| Formula | System | Functional | Remark | Result |
|---|---|---|---|---|
| otherwise H-covered Ge(001)-2×1 | reaction SiH3Cl(g) → SiH3* + Cl* (dissociative adsorption; SiH3 goes to the Ge atom and Cl to the Sn atom) at the two atoms of one dimer (bare Ge and bare Sn), 2.56 nm² cell | transition-state theory on RPBE//r2SCAN+rVV10 | r2SCAN+rVV10 missed its lab check on barriers; a lower path may exist | log10 of the rate of crossing the barrier in s⁻¹ (from the gas at 1 Torr, per free site, 300 °C) -5.3; log10 of the rate of crossing the barrier in s⁻¹ (from the gas at 1 Torr, per free site, 400 °C) -4.1; log10 of the rate of crossing the barrier in s⁻¹ (from the gas at 1 Torr, per free site, 500 °C) -3.3 |
| hydroxylated β-Ga2O3(010), with 5.8 terminal OH and 5.8 bridging OH per nm² | reaction OH* + EtOH → OEt* + H2O (surface group's replacement), 1.37 nm² cell | transition-state theory on rev-vdW-DF2//r2SCAN+rVV10 | not checked against measurements; the barrier may be largely the molecule's release from another site; the products lie above the transition state | log10 of the rate of crossing the barrier in s⁻¹ (from the gas at 1 Torr, per free site, 100 °C) 4.1; log10 of the rate of crossing the barrier in s⁻¹ (from the gas at 1 Torr, per free site, 200 °C) 3.4; log10 of the rate of crossing the barrier in s⁻¹ (from the gas at 1 Torr, per free site, 300 °C) 3.0; log10 of the rate of crossing the barrier in s⁻¹ (from the gas at 1 Torr, per free site, 400 °C) 2.7; log10 of the rate constant of crossing the barrier in s⁻¹ (from the adsorbed state, 100 °C) 5.6; log10 of the rate constant of crossing the barrier in s⁻¹ (from the adsorbed state, 200 °C) 7.2 |
| otherwise clean GaN(10-10), with one Sc atom in the nearest like top site that isn't bonded to the site | reaction NH3(g) + CH3* → NH2* + CH4(g) (exchange with a surface group; the molecule's H atom bonds to the surface group's C atom, and the rest of the molecule stays on the surface) at a surface Ga atom, a neighbouring N bears H, 1.32 nm² cell | transition-state theory on ωB97M-V//r2SCAN+rVV10 | not checked against measurements; the barrier may be largely the molecule's release from another site | log10 of the rate of crossing the barrier in s⁻¹ (from the gas at 1 Torr, per free site, 700 °C) 0.6; log10 of the rate of crossing the barrier in s⁻¹ (from the gas at 1 Torr, per free site, 900 °C) 0.8; log10 of the rate of crossing the barrier in s⁻¹ (from the gas at 1 Torr, per free site, 1100 °C) 0.9; log10 of the rate constant of crossing the barrier in s⁻¹ (from the adsorbed state, 700 °C) 4.3; log10 of the rate constant of crossing the barrier in s⁻¹ (from the adsorbed state, 900 °C) 5.7; log10 of the rate constant of crossing the barrier in s⁻¹ (from the adsorbed state, 1100 °C) 6.7 |
| NH<sub>2</sub>/NH-terminated β-Si<sub>3</sub>N<sub>4</sub>(0001) (6.0 and 6.0 nm⁻², respectively) | reaction N-H* + Si(NCO)4 → N-Si(NCO)3* + HNCO (first ligand exchange), 1.50 nm² supercell | transition-state theory on RPBE//r2SCAN+rVV10 | r2SCAN+rVV10 missed its lab check on barriers | log10 of the rate of crossing the barrier in s⁻¹ (from the gas at 1 Torr, per free site, 100 °C) -22.7; log10 of the rate of crossing the barrier in s⁻¹ (from the gas at 1 Torr, per free site, 200 °C) -18.6; log10 of the rate of crossing the barrier in s⁻¹ (from the gas at 1 Torr, per free site, 300 °C) -15.9; log10 of the rate of crossing the barrier in s⁻¹ (from the gas at 1 Torr, per free site, 400 °C) -14.0 |
| Ge(111), with one H on each top Ge atom | etch step (*Ge)3Ge(CH3) + HCl(g) → (*Ge)2GeCl(CH3) + *GeH (HCl breaking the Ge-Ge back bond), 1.25 nm² cell | transition-state theory on HSE06-D3(BJ)//r2SCAN+rVV10 | r2SCAN+rVV10 missed its lab check on barriers; a lower path may exist | log10 of the rate of crossing the barrier in s⁻¹ (from the gas at 1 Torr, per free site, 25 °C) -25.5; log10 of the rate of crossing the barrier in s⁻¹ (from the gas at 1 Torr, per free site, 250 °C) -13.4; log10 of the rate of crossing the barrier in s⁻¹ (from the gas at 1 Torr, per free site, 600 °C) -6.8; log10 of the rate constant of crossing the barrier in s⁻¹ (from the adsorbed state, 25 °C) -19.6; log10 of the rate constant of crossing the barrier in s⁻¹ (from the adsorbed state, 250 °C) -6.3 |
| otherwise clean InN(11-20) | reaction H2(g) + C2H5* → H* + C2H6(g) (exchange with a surface group; the molecule's H atom bonds to the surface group's C atom, and the rest of the molecule stays on the surface) at a surface In atom, a neighbouring N bears H, 1.40 nm² cell | transition-state theory on rev-vdW-DF2//r2SCAN+rVV10 | not checked against measurements | log10 of the rate of crossing the barrier in s⁻¹ (from the gas at 1 Torr, per free site, 400 °C) -6.9; log10 of the rate of crossing the barrier in s⁻¹ (from the gas at 1 Torr, per free site, 550 °C) -5.0; log10 of the rate of crossing the barrier in s⁻¹ (from the gas at 1 Torr, per free site, 700 °C) -3.7 |
| bare bixbyite Y<sub>2</sub>O<sub>3</sub>(111) surface | ligand transfer O* + CCl4 → O-CCl3* + Cl*, which hands Cl to a top Y atom (originally bonded to 5 O), 1.94 nm² surface cell | transition-state theory on HSE06-D3(BJ)//r2SCAN+rVV10 | not checked against measurements; a lower path may exist; the ligand ends on another atom | log10 of the rate of crossing the barrier in s⁻¹ (from the gas at 1 Torr, per free site, 250 °C) 4.2; log10 of the rate of crossing the barrier in s⁻¹ (from the gas at 1 Torr, per free site, 350 °C) 3.9; log10 of the rate constant of crossing the barrier in s⁻¹ (from the adsorbed state, 150 °C) 4.4; log10 of the rate constant of crossing the barrier in s⁻¹ (from the adsorbed state, 250 °C) 6.1; log10 of the rate constant of crossing the barrier in s⁻¹ (from the adsorbed state, 350 °C) 7.3 |
| hydroxylated (101) surface of α-cristobalite SiO<sub>2</sub>, 4.9 OH nm⁻², all single silanols | reaction O-Mn(EtCp)* + N2H4 → O-Mn(NHNH2)* + EtCpH (co-reactant's ligand exchange; following O-H* + Mn(EtCp)2 → O-Mn(EtCp)* + EtCpH; the grafted Mn is bonded to one O and one OH of the surface), 1.63 nm² surface cell | transition-state theory on ωB97M-V//r2SCAN+rVV10 | r2SCAN+rVV10 missed its lab check on barriers; the products lie above the transition state | log10 of the rate of crossing the barrier in s⁻¹ (from the gas at 1 Torr, per free site, 100 °C) -3.6; log10 of the rate of crossing the barrier in s⁻¹ (from the gas at 1 Torr, per free site, 200 °C) -2.8; log10 of the rate of crossing the barrier in s⁻¹ (from the gas at 1 Torr, per free site, 300 °C) -2.2; log10 of the rate of crossing the barrier in s⁻¹ (from the gas at 1 Torr, per free site, 400 °C) -1.7; log10 of the rate constant of crossing the barrier in s⁻¹ (from the adsorbed state, 100 °C) -3.1; log10 of the rate constant of crossing the barrier in s⁻¹ (from the adsorbed state, 200 °C) 0.1 |
| hydroxylated In<sub>2</sub>O<sub>3</sub> (bixbyite) (111), 3.4 bridging OH/nm^2 | reaction O-InMe2* + H2O2 → O-InMe(OMe)* + H2O (oxidant's insertion; following O-H* + InMe3 → O-InMe2* + CH4; the grafted In is bonded to one O and one OH of the surface), 1.78 nm² surface cell | transition-state theory on RPBE//r2SCAN+rVV10 | not checked against measurements; a higher saddle may lie on the way; a lower path may exist; other bonds change too; the barrier may be largely the molecule's release from another site | log10 of the rate of crossing the barrier in s⁻¹ (from the gas at 1 Torr, per free site, 300 °C) -5.3; log10 of the rate of crossing the barrier in s⁻¹ (from the gas at 1 Torr, per free site, 400 °C) -4.4; log10 of the rate constant of crossing the barrier in s⁻¹ (from the adsorbed state, 100 °C) -4.7; log10 of the rate constant of crossing the barrier in s⁻¹ (from the adsorbed state, 200 °C) -1.1; log10 of the rate constant of crossing the barrier in s⁻¹ (from the adsorbed state, 300 °C) 1.3; log10 of the rate constant of crossing the barrier in s⁻¹ (from the adsorbed state, 400 °C) 3.0 |
| amorphous Ta<sub>2</sub>O<sub>5</sub> with a surface OH concentration of 4.7 per nm² | reaction O-AlEt2* + H2O → O-AlEt(OH)* + C2H6 (co-reactant's ligand exchange; following O-H* + AlEt3 → O-AlEt2* + C2H6; the grafted Al is bonded to one O and one OH of the surface), 1.27 nm² surface cell | transition-state theory on HSE06-D3(BJ)//r2SCAN+rVV10 | r2SCAN+rVV10 missed its lab check on barriers; a lower path may exist; one patch of a glass that a learned potential made | log10 of the rate of crossing the barrier in s⁻¹ (from the gas at 1 Torr, per free site, 100 °C) -0.9; log10 of the rate of crossing the barrier in s⁻¹ (from the gas at 1 Torr, per free site, 200 °C) -0.2; log10 of the rate of crossing the barrier in s⁻¹ (from the gas at 1 Torr, per free site, 300 °C) 0.2; log10 of the rate of crossing the barrier in s⁻¹ (from the gas at 1 Torr, per free site, 400 °C) 0.5; log10 of the rate constant of crossing the barrier in s⁻¹ (from the adsorbed state, 100 °C) 0.0; log10 of the rate constant of crossing the barrier in s⁻¹ (from the adsorbed state, 200 °C) 2.7 |
| Si(110), with one H on each top Si atom | etch step (*Si)(*SiH)SiBr2 + HBr(g) → (*SiH)SiBr3 + *SiH (HBr breaking the Si-Si back bond; once the site has reacted with 1 HBr), 1.25 nm² cell | transition-state theory on HSE06-D3(BJ)//r2SCAN+rVV10 | r2SCAN+rVV10 missed its lab check on barriers; a lower path may exist | log10 of the rate of crossing the barrier in s⁻¹ (from the gas at 1 Torr, per free site, 25 °C) -25.0; log10 of the rate of crossing the barrier in s⁻¹ (from the gas at 1 Torr, per free site, 250 °C) -13.3; log10 of the rate of crossing the barrier in s⁻¹ (from the gas at 1 Torr, per free site, 600 °C) -6.9; log10 of the rate constant of crossing the barrier in s⁻¹ (from the adsorbed state, 25 °C) -20.2; log10 of the rate constant of crossing the barrier in s⁻¹ (from the adsorbed state, 250 °C) -6.5; log10 of the rate constant of crossing the barrier in s⁻¹ (from the adsorbed state, 600 °C) 0.7 |
| clean InP(110) | etch step CF3I(g) → CF3 (on 1 In) + I (on 1 P) (CF3I breaking its C-I bond), 1.47 nm² surface cell | transition-state theory on RPBE//r2SCAN+rVV10 | not checked against measurements | log10 of the rate of crossing the barrier in s⁻¹ (from the gas at 1 Torr, per free site, 25 °C) -15.9; log10 of the rate of crossing the barrier in s⁻¹ (from the gas at 1 Torr, per free site, 250 °C) -8.4; log10 of the rate of crossing the barrier in s⁻¹ (from the gas at 1 Torr, per free site, 600 °C) -4.2 |